First-principles data

HSE06 hybrid DFT predicts that chromium at the bismuth position in rhombohedral BiAlO3 (substitution level 1/8) has a calculated widest gap near the Fermi level of 3.804 eV, a calculated gap between filled and empty levels of 3.804 eV, a net spin moment of the cell of 3 μB and a largest spin moment on one atom of 2.948 μB.
DFT (PBEsol) predicts that the (0 0 1) surface plane of monoclinic BaTiS4 in C2/c, No. 15 (film 11.1 angstroms in thickness) has an ionization energy of 5.21 eV.
HSE06 hybrid DFT predicts that the (10-10) surface of NaIrS2 in P-3m1 (12.6 Å film) has a surface energy of 0.93 J/m2.
DFT-LDA gives iron at the molybdenum position in trigonal MoCu2Al6 in P-3m1, No. 164 (substitution level 1/4) (remark: doubtful: it includes the strain energy of another functional's geometry) a substitution energy of -0.46 eV.